monoclinic ordered Mg0.5Zn0.25Cd0.25Te0.125S0.125Se0.75 (Cm) by WC (remark: doubtful: it includes the strain energy of another functional's geometry) => energy of mixing from Mg2ZnCdSSe3 and Mg2ZnCdTeSe3 in the Cm structure 0.526 meV/atom